Simulation summary

With hybrid DFT (HSE06), we obtain for the CdPb3S4(100) surface (space group Imm2) (film 10.1 angstroms in thickness) an electron affinity (EA) of 3.92 eV.